Simulation summary

According to HSEsol, Au2Cl6Ra (No. 71) has a cell volume per atom of 28 Å^3/atom.
At the DFT (PBEsol) level, Al2N5Sb3 (No. 119) (remark: without LO-TO splitting) shows a highest-frequency Γ mode without LO–TO splitting of 692 cm-1.
According to DFT (PBEsol), Ba2BiO6Sc (No. 148) has a static dielectric constant κ of 29.
At the OFR2 level, TiCoNiAl (F-43m) shows a cell volume per atom of 12 Å^3/atom.
At the hybrid DFT (HSE06) level, CHfN3Zr3 (No. 25) (remark: doubtful: the k-mesh, or the interpolation on it, may be too coarse) shows a DOS within ~0.2 eV of E_F of 0.256 states/eV per atom.
At the r2SCAN+D3(BJ) level, tetragonal antiperovskite ClHLi2O shows a lattice parameter a of 3.873 angstrom, a calculated density of 1.989 g/cm³ and a mean distance to the closest neighbouring atom of 1.667 angstrom.
According to MACE-MPA-0 (machine-learned potential), CuIr2Zn (No. 99) has a formation energy from the elements of 0.0 eV/atom.
According to PET-OMAD-S (machine-learned potential), ordered Mg0.5Zn0.5Te (No. 122) (under biaxial strain of +0.5% in the (110) plane) has a cell volume per atom of 31 Å^3/atom.
According to DFT (r2SCAN), Co2SiZn2 (No. 164) has a phonon-limited basal-plane resistivity at 300 K of 13.55 micro-ohm cm, a c-axis resistivity due to electron-phonon scattering at 300 K of 30.11 micro-ohm cm, an electron-phonon coupling constant λ of 0.263 and an electron mean free path at 300 K of 7.623 nm.
According to PET-OMat-S (machine-learned potential), In7Zn2 (No. 162) (remark: without LO-TO splitting) has a highest-frequency Γ mode without LO–TO splitting of 128 cm-1.
At the hybrid DFT (HSE06) level, PdSb2 (palladium diantimonide) (No. 58) shows a DOS within ~0.2 eV of E_F of 0.345 states/eV per atom.
At the rVV10 level, Ti3S2Se2Te2 (P3m1) (remark: without LO-TO splitting) shows a highest-frequency Γ mode without LO–TO splitting of 333 cm-1.
At the DFT (PBEsol) level, Ca2Mg4TeS5 (C2/m) shows an aggregate compressional wave velocity V_P of 6.185 km s⁻¹, a speed of sound (shear waves, polycrystal) of 3.635 km s⁻¹ and a Θ_D (elastic) of 439.1 K.
According to DFT-LDA, N5PSr9 (No. 8) (remark: doubtful: it includes the strain energy of another functional's geometry) has an alloy formation enthalpy from the C2/m parent compounds Sr3N2 and Sr3P2 of 28.18 meV atom⁻¹.
At the HSEsol level, BaS3Sn (No. 12) shows a lowest optical phonon frequency at Γ (imaginary shown as negative) of 47.77 cm-1.
According to DFT (PBEsol), Cl3FNbRb2 (No. 71) (remark: without LO-TO splitting) has a highest-frequency Γ mode without LO–TO splitting of 406 cm-1.
At the DFT (PBEsol) level, Ba2CaRuSe6 (No. 87) shows a calculated density of 5.556 g/cm³, a mean distance to the closest neighbouring atom of 2.688 angstrom, a lattice parameter a of 6.707 angstrom, a cell length c of 11.82 angstrom and an avg. 1NN shell distance (Se site) of 2.535 angstrom.
According to hybrid DFT (HSE06), AgCdCuS4Si (No. 82) has a lowest optical phonon frequency at Γ (imaginary shown as negative) of 50.42 cm-1.
At the DFT (r2SCAN) level, ordered ZnSn0.5Ge0.5N2 (No. 82) (uniaxial strain ε = +1% along [001]) shows an energy relative to the unstrained structure of 0.525 meV atom⁻¹ and a stress along the uniaxial loading direction (positive for tension) of 1.379 GPa.
At the DFT (PBEsol) level, ordered Ba0.5Sr0.5MnSnSb (No. 38) shows a bulk modulus B of 51 GPa.
According to DFT (r2SCAN), Al2CuPd4Zn (No. 65) has a DOS within ~0.4 eV of E_F of 0.321 states/eV per atom, a highest Γ-point phonon frequency of the simulation cell of 292.3 cm-1 and an alloy formation enthalpy from the I4/mmm parent compounds Pd2CuAl and Pd2ZnAl of 5.280 meV atom⁻¹.
At the WC level, AgI2Rb3 (No. 71) shows a theoretical minimum vertical band gap of 2.232 eV.
According to QSGW, sphalerite (zinc sulphide) (under biaxial strain of +0.8% in the (110) plane) has a theoretical energy gap of 4.1 eV. As measured, unstrained ZnS (β, zincblende, F-43m) has a band gap of 3.84 eV.
According to G0W0+BSE, MgSe (P42/mnm) has a n at 589 nm including e–h interaction of 2.188. As measured, MgSe (phase not stated) has a refractive index of 2.44 (at 589 nm).